an O vacancy in amorphous Ga-Zn oxide (Ga:Zn = 2:1), 168-atom sample no. 8 by r²SCAN + transition-state theory (remark: a learned potential made the glass; not checked against measurements; corrected for the glass's own relaxation) => log10 of the defect's diffusivity in cm²/s (charge +2, at 100 °C) -21.5, log10 of the defect's diffusivity in cm²/s (charge +2, at 200 °C) -17.4, log10 of the defect's diffusivity in cm²/s (charge +2, at 300 °C) -14.8, log10 of the defect's diffusivity in cm²/s (charge +2, at 400 °C) -13.0